Calculated properties

Crystal  Space group  Case  Functional  Remark  Result
ZrAu₄  I4/m, #87  -1% (001) biaxial strain  optB86b-vdW  -  electronic density of states near the Fermi level (within about 0.2 eV) 0.391 states/eV per atom
HfTi₂Te₆  P3̄1m, #162  +2.4% (0001) biaxial strain  r2SCAN+D3(BJ)  doubtful: the average over energy may be far from the value at the Fermi level itself, and can even change the other way  electronic density of states near the Fermi level (within about 0.2 eV) 0.419 states/eV per atom
FeTa2TeS5  Cm  -  r2SCAN+rVV10  -  electronic density of states near the Fermi level (within about 0.2 eV) 0.159 states/eV per atom; spin polarization P close to the Fermi level -30.82 %; maximum spin magnetic moment on a single atom 2.479 μ_B
TaTi2Cr4Mo  Pmmm  -  N12  -  electronic density of states near the Fermi level (within about 0.2 eV) 1.143 states/eV per atom
MoWIr₂Co₄  Amm2, #38  -  mBEEF  -  electronic density of states near the Fermi level (within about 0.2 eV) 0.507 states/eV per atom; spin polarization P close to the Fermi level 11.73 %; maximum spin magnetic moment on a single atom 1.232 μ_B
Hf₅Cd₄Al  P4/mmm, #123  -  HISS  -  electronic density of states near the Fermi level (within about 0.2 eV) 0.668 states/eV per atom
Ba₂Cd₂Sb₂O  I4/mmm, #139  -  PBEsol  -  electronic density of states near the Fermi level (within about 0.2 eV) 0.252 states/eV per atom
TiNiCu4Al2  Pmmm  +2% biaxial strain in the (010) plane, other dimensions held  HSEsol  -  electronic density of states near the Fermi level (within about 0.2 eV) 0.426 states/eV per atom